Within DFT-PBE, GeMoSi (space group #123) (remark: doubtful: it includes the strain energy of another functional's geometry) is found to have an E$_{f}$ of -0.3 eV/atom.
Within PET-MAD-S 1.6 (machine-learned potential), Ta2CuAl5 (space group P4/mmm) is found to have an E$_{f}$ of -0.3 eV/atom.
O$_{6}$Pb$_{2}$RuSn (space group #123) was studied in DFT (LDA) (remark: doubtful: it includes the strain energy of another functional's geometry), where its E$_{f}$ equals -1.5 eV/atom.
Within PET-OMAD-S (machine-learned potential), Mg4Te3Se (space group P-43m) is found to have an E$_{f}$ of -0.9 eV/atom.
GeHfO$_{4}$ (space group #65) was studied in DFT-PBEsol, where its E$_{f}$ equals -2.6 eV/atom.
ordered In$_{0.75}$Ga$_{0.25}$N (space group #215) was studied in rSCAN (remark: doubtful: it includes the strain energy of another functional's geometry), where its E$_{f}$ equals -0.2 eV/atom.
IrRu$_{3}$ (space group #25) was studied in DFT (LDA), where its E$_{f}$ equals 0.0 eV/atom.
AlB$_{2}$InN$_{4}$ (space group #187) was studied in MACE-MPA-0 (machine-learned potential) (remark: doubtful: it includes the strain energy of another functional's geometry), where its E$_{f}$ equals 0.6 eV/atom.